Simulation summary

Crystal  Symmetry  Method  Result
In5SnBi  P4/mmm  r²SCAN  shear modulus 5.9 GPa; Young's modulus E 17.0 GPa; negative ratio of transverse to axial strain 0.43; calculated density 7.44 g cm⁻³; K 41.8 GPa; universal elastic anisotropy index 3.4
Sr3IrZn2  Pnma  r²SCAN  N(E_F) 0.60 per eV per atom
triclinic C36H12F4N4  No. 2  r²SCAN+rVV10  Bader partial charge averaged over C sites 0.18 e; Bader partial charge averaged over H sites 0.09 e; Bader partial charge averaged over N sites -1.21 e; Bader partial charge averaged over F sites -0.67 e
monoclinic Cl6HgPu  No. 12  r²SCAN+rVV10 shifted to the HSE06 gap  theoretical absorption onset relative to the band gap 0.06 eV; lowest photon energy with direct absorption coefficient α_dir ≥ 10 μm⁻¹ 3.16 eV; linear absorption coefficient (direct transitions, 589 nm) 0.00 per μm; ideal PCE at 0.5 μm absorber thickness (direct transitions only) 16.1 %